At the GGA-PBE level, ordered TlGaSe0.5Te1.5 in #25 (pressurized to 4.5 GPa) shows a density of states N(E) averaged over approximately EF ± 0.2 eV of 0.319 states/eV per atom.